Calculations on the (1 1 0) face of Y-Ru-Rh compound Y2RuRh [Fm-3m, cubic] with RPBE (remark: on (110), C next to Ru and Y, H to Ru) yield a dissociative adsorption barrier of gas-phase CH4 (RPBE) of 0.52 eV and a transition-state energy ETS for dissociative adsorption of CH4 with the RPBE functional of 0.52 eV.
Calculations on the (10-15) surface of HfTi2Sn3B2O9N2 [P312] with r²SCAN yield a surface energy per unit area of 0.86 J/m².
Calculations on CdIn10Se6SnTe12 [P1, triclinic] with r2SCAN+rVV10 yield an enthalpy of formation of -0.42 eV atom⁻¹.
With r²SCAN, we obtain for potassium aluminum oxide (KAl3O5) [P212121, orthorhombic] a net magnetization of 0.00 μ_B/atom.
With r²SCAN, we obtain for N9Si3Y5 [Cmce, orthorhombic] a V/N of 12.6 Å3/atom.
Calculations on the (1 0 0) face of Zr-Ru-Pb-Sn compound Zr2Ru4PbSn [P4/mmm, tetragonal] with r²SCAN yield a surface energy per unit area of 1.93 J/m².
With r²SCAN, we obtain for the (1 1 0) face of W-Co compound W2Co [P42/mnm, tetragonal] a surface energy per unit area of 3.37 J/m².
With r²SCAN, we obtain for scandium hafnium zirconium silicide (Sc2Hf2ZrSi3) [P4/mbm, tetragonal] an average formation energy E_f for a vacancy set of 1.98 eV.
With r2SCAN+U, we obtain for KFeO2 [C2/c] a mass density of 2.98 g/cm^3 and an energy relative to competing phases of 174 meV per atom.
With GGA-PBEsol, we obtain for thallium bismuth molybdenum oxide (TlBiMoO5) [P-1, triclinic] an enthalpy of formation of -1.57 eV atom⁻¹.
With HSE, we obtain for NaAlS2 [R-3m] a calculated band gap of 3.57 eV.
With RPBE, we obtain for ordered SrTe0.4S0.6 [R-3m, rhombohedral] (compare: mixture) a RPBE equilibrium volume of 32.86 Å3/atom and a RPBE formation energy of -1.905 eV atom⁻¹.
With r2SCAN+U+rVV10, we obtain for sodium chromium fluoride (NaCrF6) [P42/mcm, tetragonal] a G-modulus of 6 GPa and a Young's modulus E of 16 GPa.
With r²SCAN, we obtain for barium aluminum oxide (BaAl4O7) [Pmn21, orthorhombic] a net magnetization of 0.00 μ_B/atom.
Calculations on C9GaRbTe2 [Fmmm, orthorhombic] with r²SCAN yield a net magnetization of 0.00 μ_B/atom.
With r2SCAN+U, we obtain for the (2 1 1) face of calcium copper oxide (CaCu2O4) [I41/a, tetragonal] (remark: may be polar) a surface energy per unit area of 1.40 J/m².
Calculations on CuCd2GaS4 [P2] with r²SCAN yield a net magnetization of 0.00 μ_B/atom.
With r2SCAN+rVV10, we obtain for Cl2MnS2Sn2 [C2/m, monoclinic] a G-modulus of 10 GPa and a Young's modulus E of 28 GPa.
Calculations on HgAl2S4 [I-4] with an optimally tuned hybrid with spin-orbit coupling yield a calculated band gap of 3.86 eV.
With r²SCAN, we obtain for As2Ca3O8 [C2/c, monoclinic] a V/N of 12.6 Å3/atom.
Calculations on N4Si2Ta [P-6m2, hexagonal] with r²SCAN yield a mass density of 5.93 g/cm^3, an E_coh per atom of 6.38 eV atom⁻¹ and a DOS at EF of 0.188 per eV per atom.
With r2SCAN+rVV10, we obtain for CdIn2NaO12P3 [C2/c, monoclinic] a mass density of 4.49 g/cm^3, an energy relative to competing phases of -10 meV per atom and an E_coh per atom of 5.06 eV atom⁻¹.
With r2SCAN+U+rVV10, we obtain for Cu4WO5 [I4] a G-modulus of 40 GPa and a Young's modulus E of 110 GPa.
With r²SCAN, we obtain for barium lanthanum oxide (Ba4LaO5) [I4, tetragonal] a net magnetization of 0.00 μ_B/atom.
With r²SCAN, we obtain for scandium iridium silicide (Sc5Ir4Si10) [P4/mbm, tetragonal] an enthalpy of formation of -0.90 eV atom⁻¹.
Calculations on BaMg2N2 [P-3m1] with r²SCAN yield a V/N of 15.7 Å3/atom.
Calculations on Ba31BrHO31 [P1, triclinic] with r2SCAN, Reuss's bound at 300 K yield a r2SCAN Reuss-averaged bulk modulus at room temperature of 61.1 GPa.
Calculations on strontium yttrium aluminum oxide (Sr2YAlO5) [Imma, orthorhombic] with r²SCAN yield a mass density of 4.60 g/cm^3, an energy relative to competing phases of 73 meV per atom and an E_coh per atom of 6.14 eV atom⁻¹.
With r²SCAN, we obtain for calcium boride (CaB6) [Pm-3m, cubic] an enthalpy of formation of -0.48 eV atom⁻¹. Experiment gives it a formation enthalpy of -28.6 kcal/mol (298 K).
With r²SCAN, we obtain for the (0 0 1) face of yttrium silicide (Y2Si3) [Cmcm, orthorhombic] a work function of 3.50 eV.
With r²SCAN, we obtain for copper palladium sulfide (CuPd7S8) [P-4, tetragonal] a maximum atomic magnetic moment μ_max of 0.22 Bohr magnetons, a μ_0M_s of 0.00 T, a modulus of the electron spin polarization P(EF) of 0.00 % and an energy of the lowest non-ferromagnetic order relative to the ferromagnetic state of -10 meV per magnetic atom.
Calculations on copper scandium oxide (Cu2Sc2O5) [Pna21, orthorhombic] with r²SCAN yield a maximum atomic magnetic moment μ_max of 0.64 Bohr magnetons, a μ_0M_s of 0.00 T and an energy of the lowest non-ferromagnetic order relative to the ferromagnetic state of -2 meV per magnetic atom.